Q: What does LDA give for monoclinic YTaBr4Cl4 (P2)?
A: The energy of mixing from YTaCl8 and YTaBr8 in the P2 structure is -0.814 meV/atom and the hole mass (harmonic mean over directions) is 1.447 m_e.